| Crystal | Symmetry | System | Method | Result |
|---|---|---|---|---|
| Mo4ReS9Te | Cm, No. 8 | - | r²SCAN | magnetization M 0.03 μB per atom |
| GeS2 | I-42d, No. 122 | iridium substitutional on germanium, 1 out of 10 | mBEEF | total spin moment per cell 1 Bohr magnetons; largest atomic spin magnetic moment 0.474 Bohr magnetons |